- Ge(100)-2×1 fully covered by H-Ge-Ge-H dimers, recoil ejection of Ge from the surface, Ge given 10.96 eV along the outward surface normal, 4 Ge-Ge bonds to the rest of the surface, Δz = 2.72 Å below the highest atom, 1.28 nm² cell, 0 K, single run: r2SCAN molecular dynamics rise of the Ge (at 90.62 fs) 3.54 Å, rise of the Ge (at 108.22 fs) 4.02 Å, rise of the Ge (at 130.22 fs) 4.53 Å, rise of the Ge (at 154.42 fs) 5.01 Å, rise of the Ge (at 185.22 fs) 5.52 Å, rise of the Ge (at 222.62 fs) 6.02 Å